First-principles data

[r²SCAN+rVV10] β-Si₃N₄(0001) with surface densities of 6.0 nm⁻² for NH₂ and 6.0 nm⁻² for NH, band of the antisymmetric N-B stretch of BH2 bonded to B and N (2 modes per cell) at the reacting site after the step N-H* + B2H6 → N-B2H5* + H2, 1.5 nm² supercell (remark: such values missed their lab check in r2SCAN+rVV10; the product may have lower forms): min. harmonic freq. in the band = 714 1/cm, highest harmonic frequency in the band = 744 1/cm
[r²SCAN ΔSCF on HSE06 geometries] HfO2/SiO2 on Si(001), O atom (bonded to 2 Si at 1.62 Å with an angle of 147°; 3.4 Å from the defect's centre; 2.5 Å into the amorphous SiO2 from the Si/SiO2 interface at the channel's upper face) at a Si dangling bond (backed by two Si and one O) with added NH2 (charge 0; 0.2 Å into the amorphous SiO2 from the Si/SiO2 interface at the channel's upper face) in a stack (remark: atoms' shifts narrowly missed their lab check; one small model of the interface): EB(O 1s) − mean EB(O 1s, interior of defect-free a-SiO₂ on the upper channel face) = 0.10 eV
[r²SCAN on HSE06 geometries] MgO in Fm-3m, Fe on Mg's site, charge +2, spin 2, about D4h symmetry, nucleus: Fe with 6 O at 1.90 to 2.09 Å, part of the defect and with the most spin (remark: transition-metal guests' couplings missed their lab check; the orbital term is left out, and may be large): isotropic ⁵⁷Fe hyperfine coupling constant A_iso = -12.8 MHz, ⁵⁷Fe dipolar hyperfine parameter A_dip (A∥ = A_iso + 2A_dip) = 3.40 MHz
[PBEsol on r²SCAN geometries] Au atom occupying an W site in amorphous W₃₆Si₁₄N₅₀, sample mean, one value per site (remark: not checked against measurements; a learned potential made the glass; the glass settled further at some sites): substitutional formation energy referenced to bulk Au and bulk W = 1.29 eV